barium strontium titanium oxide (BaSr₂Ti₃O₉) [P3̄m1, #164], biaxially strained by +2% in the (112̄0) plane / DFT-HSE06 / calculated electronic band gap 3.2 eV
Ge₃SnO₈ [P2/m, #10] / DFT-r2SCAN / mean distance d_avg of the 6 nearest atoms from the Sn site 2.033 Å